Computed values

compound; functional; remark; upper-limit estimate of log10(k∞ / s⁻¹) at T = 200 °C; upper-limit estimate of log10(k∞ / s⁻¹) at T = 300 °C; upper-limit estimate of log10(k∞ / s⁻¹) at T = 400 °C
gas-phase reaction InMe(OMe)2 → InMe(OMe) + OMe; a collision-limit estimate on CCSD(T)//PBE0-D3(BJ); not checked against measurements; -15.3; -9.3; -5.1